Calculated properties

r2SCAN+rVV10 predicts that Y2O2Te (yttrium oxytelluride) (P-3m1, no. 164) has a density ρ of 5.96 g cm⁻³ and a cohesion energy of 6.59 eV/atom. vdW-DF3-opt2 gives Ge2Sb2Te5 (GST-225) (R-3m, no. 166) a density ρ of 6.18 g cm⁻³, a formation energy ΔE_cp relative to the most competing phases of 28 meV atom⁻¹ and a DOS(E_F) of 0.07 per eV per atom. Measurements on Ge2Sb2Te5 (trigonal, P-3m1) find a density of 6.441 g/cm³ (X-ray density). r2SCAN predicts that intermetallic TbMo2Fe10 (Immm, no. 71) has a density ρ of 8.51 g cm⁻³, a formation energy ΔE_cp relative to the most competing phases of 62 meV atom⁻¹ and a DOS(E_F) of 0.59 per eV per atom. As measured, TbMo2Fe10 (ThMn12 type, I4/mmm) has a density of 8.6411 g/cm³ (theoretical density from lattice constants). r2SCAN gives Cs4GeO3(NH2)2 (P21/c, no. 14) a density ρ of 4.26 g cm⁻³, a formation energy ΔE_cp relative to the most competing phases of -20 meV atom⁻¹ and a cohesion energy of 3.50 eV/atom. r2SCAN+U gives the iron oxide Fe23O33 (C2/m, no. 12) a density ρ of 4.50 g cm⁻³ and a formation energy ΔE_cp relative to the most competing phases of 45 meV atom⁻¹. r2SCAN gives Zr2InB2 (P-6m2) a density ρ of 6.91 g cm⁻³, a formation energy ΔE_cp relative to the most competing phases of 1 meV atom⁻¹, a cohesion energy of 6.04 eV/atom and a DOS(E_F) of 0.25 per eV per atom. r2SCAN predicts that the barium cobalt gallium nitride BaCoGaN2 (P21, no. 4) has a density ρ of 5.50 g cm⁻³, a formation energy ΔE_cp relative to the most competing phases of 187 meV atom⁻¹ and a cohesion energy of 4.24 eV/atom. r2SCAN+rVV10 predicts that the cesium strontium cadmium telluride Cs4SrCdTe4 (I222, no. 23) has a density ρ of 4.31 g cm⁻³, a formation energy ΔE_cp relative to the most competing phases of 57 meV atom⁻¹ and a cohesion energy of 2.92 eV/atom. r2SCAN predicts that BaGe2 (barium digermanide) (P4332, no. 212) has a density ρ of 5.60 g cm⁻³, a formation energy ΔE_cp relative to the most competing phases of 50 meV atom⁻¹ and a cohesion energy of 3.85 eV/atom. In the lab, BaGe2 (orthorhombic BaSi2 type, Pnma) shows a density of 5.14 g/cm³. r2SCAN+U gives Mo2O3 (molybdenum sesquioxide) (P63/mcm, no. 193) a density ρ of 6.45 g cm⁻³. r2SCAN gives the gallium titanium oxide Ga5TiO4 (P21/c, no. 14) a density ρ of 5.22 g cm⁻³, a formation energy ΔE_cp relative to the most competing phases of 68 meV atom⁻¹, a cohesion energy of 4.66 eV/atom and a DOS(E_F) of 0.10 per eV per atom. r2SCAN gives the lanthanum manganese carbide La3Mn2C3 (I4/mmm, no. 139) a density ρ of 5.95 g cm⁻³, a formation energy ΔE_cp relative to the most competing phases of 161 meV atom⁻¹, a cohesion energy of 5.23 eV/atom and a DOS(E_F) of 0.53 per eV per atom. r2SCAN+U gives the iron osmium oxide FeOsO4 (P-421m, no. 113) a density ρ of 8.06 g cm⁻³ and a formation energy ΔE_cp relative to the most competing phases of 7 meV atom⁻¹. r2SCAN predicts that MnZrGeN3 (P-1, no. 2) has a density ρ of 5.73 g cm⁻³, a formation energy ΔE_cp relative to the most competing phases of 153 meV atom⁻¹ and a cohesion energy of 5.32 eV/atom. r2SCAN predicts that CaRuSb2Te6 (P2/m, no. 10) has a density ρ of 5.94 g cm⁻³, a formation energy ΔE_cp relative to the most competing phases of 47 meV atom⁻¹ and a cohesion energy of 3.23 eV/atom. r2SCAN+U gives the iron vanadium oxide Fe5V4O15 (C2/c, no. 15) a density ρ of 4.09 g cm⁻³ and a formation energy ΔE_cp relative to the most competing phases of 52 meV atom⁻¹. r2SCAN gives FePd3GaAl3 (R3m) a density ρ of 7.88 g cm⁻³, a formation energy ΔE_cp relative to the most competing phases of 84 meV atom⁻¹, a cohesion energy of 4.46 eV/atom and a DOS(E_F) of 0.38 per eV per atom. r2SCAN predicts that Ti3TaFe2Ru6Ge4 (R-3m, no. 166) has a density ρ of 10.10 g cm⁻³, a formation energy ΔE_cp relative to the most competing phases of 79 meV atom⁻¹, a cohesion energy of 5.84 eV/atom and a DOS(E_F) of 0.20 per eV per atom. r2SCAN predicts that the gallium vanadium oxide GaV12O30 (Pmm2, no. 25) has a density ρ of 3.50 g cm⁻³, a formation energy ΔE_cp relative to the most competing phases of 79 meV atom⁻¹, a cohesion energy of 5.77 eV/atom and a DOS(E_F) of 0.14 per eV per atom. r2SCAN+U gives MnCrOF2 (P1) a density ρ of 4.19 g cm⁻³ and a formation energy ΔE_cp relative to the most competing phases of 94 meV atom⁻¹. r2SCAN gives the yttrium molybdenum nitride YMo4N5 (Pmc21, no. 26) a density ρ of 7.44 g cm⁻³, a formation energy ΔE_cp relative to the most competing phases of -3 meV atom⁻¹, a cohesion energy of 5.91 eV/atom and a DOS(E_F) of 0.23 per eV per atom. r2SCAN+rVV10 gives Ba2CaTeO6 (Fm-3m) a density ρ of 6.08 g cm⁻³, a formation energy ΔE_cp relative to the most competing phases of -99 meV atom⁻¹ and a cohesion energy of 5.34 eV/atom. When it is measured, the density is 6.04 g/cm³ (perovskite-type, X-ray density). r2SCAN+D4 gives the cadmium aluminum bismuth selenide CdAlBiSe (P3m1, no. 156) a density ρ of 5.89 g cm⁻³. r2SCAN+rVV10 gives BiMoSbSe5 (P1, no. 1) a density ρ of 6.25 g cm⁻³, a formation energy ΔE_cp relative to the most competing phases of 44 meV atom⁻¹ and a cohesion energy of 3.57 eV/atom.